DFT results

- ScBa2TaO6 (space group P4/mmm), P4/mmm order with 67% unlike pairs: SevenNet-0 (machine-learned potential) vt (polycrystal) 3.535 km s⁻¹, ΘD (elastic) 479.9 K
- Mg2 O12 Sb3 Ta1 (space group Cmm2): r2SCAN vt (polycrystal) 4.036 km s⁻¹, ΘD (elastic) 595.7 K
- ordered Si2.5Ge0.5C2 (space group I-4): PBE vt (polycrystal) 6.268 km s⁻¹, ΘD (elastic) 891.8 K
- ordered Ta0.5Nb0.5N (space group Imm2): PBEsol vt (polycrystal) 4.698 km s⁻¹, ΘD (elastic) 702.0 K